First-principles data

[PBEsol at r2SCAN's lattice] cubic boron nitride (F-43m), C–Mg defect pair (CN–MgB), charge -1, C3v symmetry: mean C–B distance (defect C to 3 B neighbours) = 1.530 angstrom